| crystal | space group | method | DOS within ~0.2 eV of E_F [states/eV per atom] |
|---|---|---|---|
| LaRh₂B₂N | I4/mmm, #139 | r2SCAN | 0.161 |